Task: estimate the r2SCAN meta-GGA result for TmNiGe2 (space group Cmcm).
Answer: electrons per atom (filled shells, Ge 4p) 2.9 and band centre from the Fermi level (filled shells, Ge 4p) -3.89 eV

Q: What does r2SCAN meta-GGA give for Gd3Mg2Sb3O14 (space group R-3m)?
A: The electrons per atom (filled shells, Sb 5p) is 1.1, the band centre from the valence band top (filled shells, Sb 5p) is -4.68 eV, the electrons per atom (filled shells, O 2p) is 5.1 and the band centre from the valence band top (filled shells, O 2p) is -2.18 eV.